DFT results

[PBEsol] AuF₄Sr (space group I4/mcm), neutral strontium vacancy, 24-atom simulation cell, with respect to the elemental phases: energy of formation = 7.92 eV
[r²SCAN] Ge₁₁Sn₃ (space group R3m), silicon at the tin position (site 2 of 3), 1 of 9 replaced: a = 4.135 angstrom, c lattice constant = 70.96 angstrom, doped-site bond distance d_avg, averaged over the 4 nearest neighbours = 2.405 angstrom, change in average atomic volume = -1.587 %